[r2SCAN] LiAlGeO4 (space group #74), temperature: 300: largest principal value of the r2SCAN BTE lattice thermal conductivity tensor at 300 K = 29.02 W/m·K, κL (avg., isotopically pure, 300 K, r2SCAN-BTE) = 26.78 W/m·K, r2SCAN BTE 4ph share of heat-carrying phonon scattering at T = 300 K = 1.8 %, phonon mean free path at 50% cumulative lattice thermal conductivity at 300 K (BTE, r2SCAN) = 94.0 nm, r2SCAN phonon thermal conductivity in the a direction at 300 K from Boltzmann transport theory = 23.19 W/m·K, κ_lat,b (300 K, BTE, r2SCAN) = 29.02 W/m·K
[HSE06] beta-Ga2O3 (space group C2/m): largest principal value of the lattice thermal conductivity tensor at 300 K (HSE06, phonon BTE) = 20.67 W/m·K
[r2SCAN] Mo2Ga2C (space group P63/mmc), (0001) surface: surface energy per unit area = 1.85 J/m^2
[HSE06] Cs3KNa2Y2(O2)F10 (space group #71): theoretical bandgap energy = 5.23 eV